4H-SiC (P63mc), interstitial Ti, net spin 1 μB at charge +3 and 2 μB at charge +2 | r²SCAN (remark: this method missed its lab check) | E(+2/+3) - E_VBM: 0.38 eV | E_CBM - E(+2/+3): 2.22 eV
a free-standing (111) film of 5 cation layers cut from monoclinic (P21/c) HfO2, with 2 H2O taken up on each face per 49 Å² cell | r²SCAN on r²SCAN+rVV10 geometries (remark: the same calculation in r2SCAN+rVV10 missed its lab check) | γ_surf (mean of both faces, relative to the crystal and free H2O at 0 K): 0.38 J/m^2 | reaction energy per H2O taken up by the bare film (negative if exothermic): -1.684 eV